Computed values

rock salt RbBr (space group Fm-3m, No. 225) | r2SCAN+D4 | elastic constant C33 36.4 GPa | elastic constant C44 3.9 GPa | elastic constant C66 3.9 GPa; vs experiment: C44 3.8 GPa (NaCl type, single crystal, 298 K)